Simulation summary

Within DFT-HSE06, Cs3Li2F5 (I213) is found to have a calculated least direct gap of 7.80 eV.
Within DFT-HSE06, HgInF5 (Pmmm) is found to have a calculated least direct gap of 4.36 eV, a density of 5.66 g/cm³ and an energy above competing phases of 18 meV/atom.
Within DFT-HSE06, Y₂Ca₂Te₅ (R3̄m, #166) is found to have a calculated least direct gap of 2.44 eV.
Within DFT-HSE06, NaK₂P (P6₃/mmc, #194) is found to have a calculated least direct gap of 1.03 eV.
Al₃LiP₂S₂ (P4̄m2, #115) was studied in DFT-HSE06, where its calculated least direct gap equals 2.90 eV.
BaSi₆ON₈ (Pnnm, #58) was studied in DFT-r2SCAN, where its calculated least direct gap equals 4.14 eV.
BeGeF4 (P21/m) was studied in DFT-HSE06, where its calculated least direct gap equals 6.86 eV.
Within DFT-PBE, MoVCsCl₆ (P3m1, #156) is found to have a calculated least direct gap of 1.06 eV.